Task: estimate the HSE06 result for triclinic Bi4Ge2Pb5Te13 in P-1, triclinic.
Answer: calculated Eg^dir 1.00 eV

Task: estimate the HSE06+D3 result for trigonal GaS3Sn in P-3m1, trigonal.
Answer: calculated Eg^dir 2.41 eV, theoretical density 4.41 g/cm^3 and formation energy ΔEcp relative to the most competing phases 61 meV per atom